First-principles data

With SCAN+rVV10, we obtain for Co2IrNi3GeSi5 [No. 25] (remark: doubtful: it includes the strain energy of another functional's geometry) an energy of mixing from Co3Ni3GeSi5 and Ir3Ni3GeSi5 in the Pmm2 structure of 30.36 meV/atom.